monoclinic HfO2 [P21/c], interstitial Co, charge +2, spin 1/2, about Ci symmetry, nucleus: Hf with 7 O at 2.02 to 2.27 Å, 4.69 Å from the atom with the most spin, mean of 2 alike by DFT-HSE06 (remark: hardly checked against measurements for such a metal; the isotropic part lacks core polarization) → isotropic ¹⁷⁷Hf hyperfine coupling a 2.81 MHz, axial ¹⁷⁷Hf hyperfine coupling b (A∥ = a + 2b) 0.43 MHz